- CsV<sub>2</sub>O<sub>4</sub>(IO<sub>3</sub>)<sub>3</sub> (Ima2): DFT (r2SCAN) VB1–VB2 splitting 0.00 eV
- Sr2BiF8 (Immm): DFT (r2SCAN) wavelength of the reflectance dip 520 nm, reflectance at the local minimum of the reflection spectrum 4 %
- Au3In (Pmmn): DFT (r2SCAN) volume-normalised absorption cross-section of a small spherical particle in water over 400–700 nm 21 μm²/μm³, volume-normalised absorption cross-section of a small spherical particle in water over 700–1350 nm 1.9 μm²/μm³
- La3Te2S (C2/m): r2SCAN+rVV10 DOS at E<sub>F</sub> 0.43 per eV per atom
- Y2RhSi3 (P6/mmm): DFT (r2SCAN) compression modulus 111 GPa
- K<sub>3</sub>PaU<sub>2</sub>As<sub>6</sub> (C2/m): r2SCAN+rVV10 E_above_hull 26 meV/atom, cohesive energy per atom 4.22 eV atom⁻¹, density ρ 6.01 g cm⁻³, spin-orbit-corrected formation energy per atom -0.906 eV atom⁻¹
- Y2ScAu3 (P4/mmm): DFT (r2SCAN) Drude plasma energy ħΩ_p 5.13 eV, square root of the mean-square Fermi velocity 6.28 ×10⁵ m/s, bulk resistivity × electron mean free path 12.3 ×10⁻¹⁶ Ω m², minimum plasma frequency 4.44 eV, ω<sub>p</sub>,max 5.45 eV, resistivity × MFP along the best axis 10.8 ×10⁻¹⁶ Ω m²
- Rh<sub>6</sub>Ga<sub>5</sub>Al (Immm): DFT (r2SCAN) wavelength of the reflectance dip 620 nm, reflectance at the local minimum of the reflection spectrum 41 %